Simulation summary

AFQMC run on HgSiF6 in R-3 finished: atomisation energy per atom = 4.024 eV per atom
AFQMC run on rhombohedral B2MgO6Si in R-3, rhombohedral finished: atomisation energy per atom = 6.337 eV per atom
AFQMC run on rhombohedral BrCsI2 in R-3m, rhombohedral finished: atomisation energy per atom = 2.131 eV per atom
AFQMC run on tetragonal N3Na in I4/mcm, tetragonal finished: atomisation energy per atom = 3.934 eV per atom